Computed values

- Pt(111)-(2×2) with 0.25 ML of O in fcc sites, C atom (in C9H15Pt; bonded to 2 H and C, and to Pt of the surface) of the adsorbed product of the step Pt(MeCp)Me3 → C9H15Pt* + H* (Pt(MeCp)Me3 dissociates at a C-H bond of the ring's methyl), coverage 0.94 per nm²: r²SCAN ΔSCF on r²SCAN+rVV10 geometries (remark: not checked against measurements; the program warned about the relaxation's electronic state; the product may have lower forms) core-level C 1s binding-energy shift (relative to C bonded to H, 2 C and Pt in gaseous Pt(MeCp)Me3, C-C 1.43 Å, C-Pt 2.33 Å, after adding the adsorbate-free surface's work function) -0.54 eV, initial-state part of the C 1s shift (relative to C bonded to H, 2 C and Pt in gaseous Pt(MeCp)Me3, C-C 1.43 Å, C-Pt 2.33 Å, after adding the adsorbate-free surface's work function) 1.56 eV, final-state (screening) part of the C 1s shift (relative to C bonded to H, 2 C and Pt in gaseous Pt(MeCp)Me3, C-C 1.43 Å, C-Pt 2.33 Å, after adding the adsorbate-free surface's work function) -2.10 eV
- Ru(0001) slab with H adatoms in threefold fcc sites at full monolayer coverage, C atom (in C8H22N2Si; bonded to 3 H and C; C-C 1.52 Å; one of 5 alike) of reacted SiH2(NHtBu)2 (turned into C8H23N2Si (with H from the slab, on Ru)), coverage 0.63 per nm²: r²SCAN ΔSCF on r²SCAN+rVV10 geometries (remark: not checked against measurements; other products may be lower; the hole is probably overscreened in this small cell) core-level C 1s binding-energy shift (relative to C bonded to 3 H and C in gaseous SiH2(NHtBu)2, after adding the adsorbate-free surface's work function) 0.19 eV, final-state (screening) part of the C 1s shift (relative to C bonded to 3 H and C in gaseous SiH2(NHtBu)2, after adding the adsorbate-free surface's work function) -1.57 eV
- F-terminated amorphous Al$_{2}$O$_{3}$ (7.2 F nm⁻²), C atom (bonded to O and 2 C; one of 2 alike) of intact adsorbed acetylacetone (enol), coverage 0.90 per nm²: HSE06 ΔSCF on r²SCAN+rVV10 geometries (remark: not checked against measurements; one small patch, and a learned potential made the glass; the surface is metastable, as it has a lower form; less sure, as electrons probably drifted into a level that the hole pulls down) core-level C 1s binding-energy shift (relative to C bonded to O and 2 C in gaseous Hacac, C-O 1.25 Å, C-C 1.43 to 1.50 Å) 1.14 eV
- HfZrO$_{4}$ (HZO) [Pc], complex formed by Y at the Zr position and C at the O position, polar orthorhombic phase, Hf and Zr in alternate (001) planes, charge -1, on the O site with 2 Hf at 2.13 to 2.25 Å and 2 Zr at 2.13 to 2.26 Å, atom: C with 1 O at 1.59 Å, 2 Hf at 2.11 to 2.32 Å, 1 Zr at 2.12 Å and 1 Y at 2.45 Å, part of the defect: r²SCAN ΔSCF (remark: such values missed their lab check) core-level C 1s binding-energy shift (relative to C on O's site at charge -2) 2.55 eV, initial-state part of the C 1s shift (relative to C on O's site at charge -2) 2.23 eV, final-state (screening) part of the C 1s shift (relative to C on O's site at charge -2) 0.32 eV
- HfO$_{2}$(-111) (monoclinic, hydroxylated, 2.3 terminal OH nm⁻² + 2.3 bridging OH nm⁻²), C atom (bonded to 3 H and C; one of 6 alike) of intact adsorbed 2,2,6,6-tetramethyl-3,5-heptanedione (enol), coverage 0.57 per nm²: PBEsol ΔSCF on r²SCAN+rVV10 geometries (remark: not checked against measurements; at best metastable, as a reacted form is lower) core-level C 1s binding-energy shift (relative to C bonded to 3 H and C in gaseous Hthd, a mean over 6 such atoms) -0.31 eV
- bare RuAl(110), C atom (bonded to 3 H and N; C-N 1.47 Å; one of 6 alike) of intact adsorbed Ti(NMe2)4, coverage 1.00 per nm²: RPBE ΔSCF on r²SCAN+rVV10 geometries (remark: not checked against measurements) core-level C 1s binding-energy shift (relative to C bonded to 3 H and N in gaseous Ti(NMe2)4, a mean over 8 such atoms, after adding the adsorbate-free surface's work function) -0.78 eV
- clean (111) surface of copper, C atom (bonded to H, 2 C and Ru; one of 5 alike) of intact adsorbed RuCpEt(CO)2, coverage 1.14 per nm²: r²SCAN ΔSCF on r²SCAN+rVV10 geometries (remark: not checked against measurements; a charge-transfer final state, so the main line may lie higher) core-level C 1s binding-energy shift (relative to C bonded to H, 2 C and Ru in gaseous RuCpEt(CO)2, after adding the adsorbate-free surface's work function) -0.63 eV, final-state (screening) part of the C 1s shift (relative to C bonded to H, 2 C and Ru in gaseous RuCpEt(CO)2, after adding the adsorbate-free surface's work function) -1.91 eV
- gaseous (tert-butyl)phosphine (PH2(tBu)), C atom (bonded to 3 H and C; one of 3 alike), isolated molecule: all-electron r²SCAN ΔSCF on r²SCAN+rVV10 geometries core-level C 1s binding-energy shift (relative to C bonded to 4 H in gaseous CH4) -0.32 eV